Computed values

According to DFT-r2SCAN, the Cl_Zr defect in ZrAl3 in #221 (remark: not checked against measurements) has a formation energy relative to the most stable Cl site in the extreme Al-rich limit, where a native defect has zero formation energy of 0.00 eV, a formation energy relative to the most stable Cl site in the extreme Zr-rich limit, where a native defect has zero formation energy of 0.62 eV and a relative formation energy of Cl (most stable site = 0) at chemical potentials midway between the two limits of 0.00 eV.
According to DFT-r2SCAN, the Cl_i defect in AlCu3 in #59 (with the a axis shorter than b) (remark: not checked against measurements; a host atom left its site as it relaxed; may not be converged with the cell's size) has a formation energy relative to the most stable Cl site in the extreme Cu-rich limit, where a native defect has zero formation energy of 2.32 eV, a formation energy relative to the most stable Cl site in the extreme Al-rich limit, where a native defect has zero formation energy of 1.94 eV and a relative formation energy of Cl (most stable site = 0) at chemical potentials midway between the two limits of 2.05 eV.
According to DFT-PBEsol, Cl substituting for Li in an off-center position in LiAl3 in #221 (remark: not checked against measurements) has a formation energy relative to the most stable Cl site in the extreme Al-rich limit, where a native defect has zero formation energy of 0.78 eV, a formation energy relative to the most stable Cl site in the extreme Li-rich limit, where a native defect has zero formation energy of 1.23 eV and a relative formation energy of Cl (most stable site = 0) at chemical potentials midway between the two limits of 1.01 eV.
According to DFT-PBEsol, off-center Cl on Al's site in Al2Ca in Fd-3m (remark: not checked against measurements) has a formation energy relative to the most stable Cl site in the extreme Al-rich limit, where a native defect has zero formation energy of 0.56 eV, a formation energy relative to the most stable Cl site in the extreme Ca-rich limit, where a native defect has zero formation energy of 0.00 eV and a relative formation energy of Cl (most stable site = 0) at chemical potentials midway between the two limits of 0.00 eV.